| Compound | Space group | Theory | Result |
|---|---|---|---|
| K<sub>3</sub>TlI<sub>6</sub>O<sub>18</sub> | #2 | r2SCAN | number of 5p electrons per iodine atom in filled states 2.2; barycentre of the filled part of the I 5p band referenced to the valence band edge E<sub>v</sub> -4.87 eV; number of 2p electrons per oxygen atom in filled states 5.0; barycentre of the filled part of the O 2p band referenced to the valence band edge E<sub>v</sub> -2.15 eV |
| PdCuPbF<sub>6</sub> | #5 | r2SCAN+U | number of 6s electrons per lead atom in filled states 1.9; barycentre of the filled part of the Pb 6s band referenced to the valence band edge E<sub>v</sub> -5.55 eV; number of 6p electrons per lead atom in filled states 0.6; barycentre of the filled part of the Pb 6p band referenced to the valence band edge E<sub>v</sub> -4.64 eV; number of 3d electrons per copper atom in filled states 9.1; barycentre of the filled part of the Cu 3d band referenced to the valence band edge E<sub>v</sub> -4.11 eV |
| Y2Cu3ZnGa4 | P-4m2 | r2SCAN | number of 4d electrons per yttrium atom in filled states 2.1; Y 4d-band center vs. E<sub>F</sub> (occupied states) -2.30 eV; number of 3d electrons per copper atom in filled states 9.7; Cu 3d-band center vs. E<sub>F</sub> (occupied states) -3.45 eV; number of 3d electrons per zinc atom in filled states 9.9; Zn 3d-band center vs. E<sub>F</sub> (occupied states) -7.52 eV |
| C16H16N2O3S | P-1 | r2SCAN+rVV10 | number of 2p electrons per carbon atom in filled states 2.7; barycentre of the filled part of the C 2p band referenced to the valence band edge E<sub>v</sub> -5.31 eV; number of 1s electrons per hydrogen atom in filled states 0.7; barycentre of the filled part of the H 1s band referenced to the valence band edge E<sub>v</sub> -6.04 eV; number of 2p electrons per oxygen atom in filled states 4.3; barycentre of the filled part of the O 2p band referenced to the valence band edge E<sub>v</sub> -4.50 eV |
| V<sub>2</sub>AmCr<sub>2</sub>La<sub>3</sub>O<sub>12</sub> | #3 | r2SCAN+U | number of 5d electrons per lanthanum atom in filled states 1.1; barycentre of the filled part of the La 5d band referenced to the valence band edge E<sub>v</sub> -4.80 eV; number of 4f electrons per lanthanum atom in filled states 0.2; barycentre of the filled part of the La 4f band referenced to the valence band edge E<sub>v</sub> -3.55 eV; number of 3d electrons per chromium atom in filled states 4.1; barycentre of the filled part of the Cr 3d band referenced to the valence band edge E<sub>v</sub> -3.35 eV |
| Cu<sub>2</sub>SbCl<sub>6</sub> | #5 | r2SCAN+U+rVV10 | number of 3d electrons per copper atom in filled states 9.6; barycentre of the filled part of the Cu 3d band referenced to the valence band edge E<sub>v</sub> -2.50 eV; number of 5s electrons per antimony atom in filled states 1.9; barycentre of the filled part of the Sb 5s band referenced to the valence band edge E<sub>v</sub> -7.65 eV; number of 5p electrons per antimony atom in filled states 2.0; number of 3p electrons per chlorine atom in filled states 5.5 |
| K2IrAgH6 | P-3m1 | r2SCAN | number of 3p electrons per potassium atom in filled states 6.0; barycentre of the filled part of the K 3p band referenced to the valence band edge E<sub>v</sub> -12.87 eV; number of 5d electrons per iridium atom in filled states 8.1; barycentre of the filled part of the Ir 5d band referenced to the valence band edge E<sub>v</sub> -1.48 eV; number of 4d electrons per silver atom in filled states 9.9; barycentre of the filled part of the Ag 4d band referenced to the valence band edge E<sub>v</sub> -2.43 eV |
| Al<sub>7</sub>Ga<sub>4</sub>Pu<sub>3</sub> | #12 | r2SCAN | number of 6d electrons per plutonium atom in filled states 2.7; Pu 6d-band center vs. E<sub>F</sub> (occupied states) -3.06 eV; number of 5f electrons per plutonium atom in filled states 5.5; Pu 5f-band center vs. E<sub>F</sub> (occupied states) -0.92 eV; number of 4s electrons per gallium atom in filled states 0.9; Ga 4s-band center vs. E<sub>F</sub> (occupied states) -7.08 eV |
| AlInMo<sub>4</sub>C<sub>2</sub> | #187 | r2SCAN | number of 3p electrons per aluminum atom in filled states 2.1; Al 3p-band center vs. E<sub>F</sub> (occupied states) -3.62 eV; number of 2p electrons per carbon atom in filled states 3.1; C 2p-band center vs. E<sub>F</sub> (occupied states) -5.73 eV |
| SrGa2(P2O7)2 | P-1 | r2SCAN | number of 4s electrons per gallium atom in filled states 0.5; barycentre of the filled part of the Ga 4s band referenced to the valence band edge E<sub>v</sub> -7.44 eV; number of 4p electrons per gallium atom in filled states 0.8; barycentre of the filled part of the Ga 4p band referenced to the valence band edge E<sub>v</sub> -5.25 eV; number of 3p electrons per phosphorus atom in filled states 1.1; barycentre of the filled part of the P 3p band referenced to the valence band edge E<sub>v</sub> -5.27 eV |
| NdCo2Ge2 (neodymium cobalt germanide) | I4/mmm, no. 139 | r2SCAN | number of 4p electrons per germanium atom in filled states 3.0; Ge 4p-band center vs. E<sub>F</sub> (occupied states) -3.33 eV |
| Bi<sub>4</sub>Au<sub>2</sub>Ba | #136 | r2SCAN+rVV10 | number of 5p electrons per barium atom in filled states 6.0; Ba 5p-band center vs. E<sub>F</sub> (occupied states) -14.11 eV; number of 5d electrons per gold atom in filled states 9.7; Au 5d-band center vs. E<sub>F</sub> (occupied states) -4.82 eV; number of 6s electrons per bismuth atom in filled states 1.9; Bi 6s-band center vs. E<sub>F</sub> (occupied states) -10.98 eV |
| NbCr<sub>3</sub>Ag<sub>2</sub>S<sub>8</sub> | #1 | r2SCAN | number of 4d electrons per silver atom in filled states 9.8; barycentre of the filled part of the Ag 4d band referenced to the valence band edge E<sub>v</sub> -3.25 eV; number of 3d electrons per chromium atom in filled states 4.7; barycentre of the filled part of the Cr 3d band referenced to the valence band edge E<sub>v</sub> -2.10 eV; number of 4d electrons per niobium atom in filled states 3.7; number of 3p electrons per sulfur atom in filled states 4.6 |
| Sn<sub>2</sub>CuMgBa | #119 | r2SCAN | number of 5p electrons per tin atom in filled states 3.7; Sn 5p-band center vs. E<sub>F</sub> (occupied states) -2.13 eV |
| Fr3RhCl6 | C2/m | r2SCAN+rVV10 | number of 4d electrons per rhodium atom in filled states 7.6; barycentre of the filled part of the Rh 4d band referenced to the valence band edge E<sub>v</sub> -1.81 eV; number of 3p electrons per chlorine atom in filled states 5.6; barycentre of the filled part of the Cl 3p band referenced to the valence band edge E<sub>v</sub> -2.17 eV |
| NpSrRb<sub>2</sub>O<sub>4</sub> | #10 | r2SCAN+U | number of 2p electrons per oxygen atom in filled states 5.0; barycentre of the filled part of the O 2p band referenced to the valence band edge E<sub>v</sub> -2.72 eV |
| Al<sub>5</sub>Rh<sub>3</sub> | #65 | r2SCAN | number of 4d electrons per rhodium atom in filled states 8.5; Rh 4d-band center vs. E<sub>F</sub> (occupied states) -3.40 eV; number of 3p electrons per aluminum atom in filled states 2.1; Al 3p-band center vs. E<sub>F</sub> (occupied states) -4.73 eV |
| GeNb<sub>2</sub>O<sub>6</sub> | #9 | r2SCAN | number of 4s electrons per germanium atom in filled states 1.6; barycentre of the filled part of the Ge 4s band referenced to the valence band edge E<sub>v</sub> -4.22 eV; number of 4p electrons per germanium atom in filled states 1.2; barycentre of the filled part of the Ge 4p band referenced to the valence band edge E<sub>v</sub> -3.17 eV; number of 4d electrons per niobium atom in filled states 2.5; barycentre of the filled part of the Nb 4d band referenced to the valence band edge E<sub>v</sub> -4.77 eV |
| AlZn<sub>3</sub>Nb<sub>12</sub> | #47 | r2SCAN | number of 4d electrons per niobium atom in filled states 4.4; Nb 4d-band center vs. E<sub>F</sub> (occupied states) -1.88 eV; number of 3d electrons per zinc atom in filled states 9.9; Zn 3d-band center vs. E<sub>F</sub> (occupied states) -7.11 eV; number of 3p electrons per aluminum atom in filled states 2.2; Al 3p-band center vs. E<sub>F</sub> (occupied states) -2.61 eV |
| Cu<sub>2</sub>Na<sub>2</sub>Se<sub>3</sub> | #12 | r2SCAN | number of 3d electrons per copper atom in filled states 9.7; Cu 3d-band center vs. E<sub>F</sub> (occupied states) -2.28 eV; number of 4p electrons per selenium atom in filled states 4.9; Se 4p-band center vs. E<sub>F</sub> (occupied states) -2.97 eV |
| AlZn<sub>4</sub>La<sub>2</sub>Si<sub>3</sub> | #115 | r2SCAN | number of 5d electrons per lanthanum atom in filled states 2.5; La 5d-band center vs. E<sub>F</sub> (occupied states) -3.24 eV; number of 4f electrons per lanthanum atom in filled states 0.2; La 4f-band center vs. E<sub>F</sub> (occupied states) -1.87 eV; number of 3d electrons per zinc atom in filled states 9.9; Zn 3d-band center vs. E<sub>F</sub> (occupied states) -8.27 eV |
| GaNbLa | #129 | r2SCAN | number of 4s electrons per gallium atom in filled states 1.1; Ga 4s-band center vs. E<sub>F</sub> (occupied states) -6.11 eV; number of 4p electrons per gallium atom in filled states 2.2; Ga 4p-band center vs. E<sub>F</sub> (occupied states) -1.53 eV |
| Ca2Ir2Zn3Ga | Cm | r2SCAN | number of 4p electrons per gallium atom in filled states 2.6; Ga 4p-band center vs. E<sub>F</sub> (occupied states) -3.13 eV |
| MnCrP | #62 | r2SCAN | number of 3d electrons per chromium atom in filled states 5.2; Cr 3d-band center vs. E<sub>F</sub> (occupied states) -2.35 eV; number of 3d electrons per manganese atom in filled states 6.0; Mn 3d-band center vs. E<sub>F</sub> (occupied states) -2.33 eV; number of 3p electrons per phosphorus atom in filled states 3.8; P 3p-band center vs. E<sub>F</sub> (occupied states) -5.34 eV |
| Ti8GaGe2 | C2/m | r2SCAN | number of 3d electrons per titanium atom in filled states 2.9; Ti 3d-band center vs. E<sub>F</sub> (occupied states) -1.43 eV; number of 4s electrons per gallium atom in filled states 1.2; Ga 4s-band center vs. E<sub>F</sub> (occupied states) -6.94 eV; number of 4p electrons per gallium atom in filled states 2.8; Ga 4p-band center vs. E<sub>F</sub> (occupied states) -2.47 eV |
| Bi<sub>2</sub>GaIn<sub>8</sub> | #71 | r2SCAN | number of 5s electrons per indium atom in filled states 1.3; In 5s-band center vs. E<sub>F</sub> (occupied states) -4.69 eV; number of 5p electrons per indium atom in filled states 1.7; In 5p-band center vs. E<sub>F</sub> (occupied states) -3.49 eV; number of 4s electrons per gallium atom in filled states 1.4; Ga 4s-band center vs. E<sub>F</sub> (occupied states) -5.16 eV |
| FrCr(CO3)2 | R-3 | r2SCAN+U | number of 3d electrons per chromium atom in filled states 4.1; barycentre of the filled part of the Cr 3d band referenced to the valence band edge E<sub>v</sub> -2.05 eV; number of 2p electrons per carbon atom in filled states 1.4; barycentre of the filled part of the C 2p band referenced to the valence band edge E<sub>v</sub> -6.53 eV; number of 2p electrons per oxygen atom in filled states 4.8; barycentre of the filled part of the O 2p band referenced to the valence band edge E<sub>v</sub> -3.64 eV |
| KTbMo2O8 | Pbcn | r2SCAN | number of 2p electrons per oxygen atom in filled states 4.8; barycentre of the filled part of the O 2p band referenced to the valence band edge E<sub>v</sub> -2.00 eV |
| Ir<sub>4</sub>NiY<sub>2</sub>Si<sub>3</sub> | #115 | r2SCAN | number of 4d electrons per yttrium atom in filled states 2.0; Y 4d-band center vs. E<sub>F</sub> (occupied states) -3.07 eV; number of 3d electrons per nickel atom in filled states 8.8; Ni 3d-band center vs. E<sub>F</sub> (occupied states) -2.07 eV; number of 5d electrons per iridium atom in filled states 8.1; Ir 5d-band center vs. E<sub>F</sub> (occupied states) -3.50 eV |
| InAu<sub>4</sub>P<sub>10</sub> | #160 | r2SCAN | number of 3p electrons per phosphorus atom in filled states 3.5; P 3p-band center vs. E<sub>F</sub> (occupied states) -4.52 eV |
| BaPtV2O8 (barium platinum vanadium oxide) | P-3, no. 147 | r2SCAN | number of 2p electrons per oxygen atom in filled states 4.8; barycentre of the filled part of the O 2p band referenced to the valence band edge E<sub>v</sub> -2.75 eV |
| TaTi<sub>4</sub>Hf<sub>3</sub>N<sub>8</sub> | #166 | r2SCAN | number of 2p electrons per nitrogen atom in filled states 4.2; N 2p-band center vs. E<sub>F</sub> (occupied states) -5.82 eV |